Simulation summary

CrFe3Si4 (space group R3), temperature: 600
functional: Boltzmann equation in PET-OMat, on a structure that the potential relaxed and DFT didn't
remark: without scattering by electrons or spins; metallic, and in good metals electrons carry most of the heat; the lattice part leaves out scattering by electrons, so may be too high
MLIP-based phonon thermal conductivity in the b direction at 600 K from Boltzmann transport theory: 6.23 W/mK
c-axis lattice thermal conductivity at 600 K from the Boltzmann transport equation with a machine-learned potential: 6.32 W/mK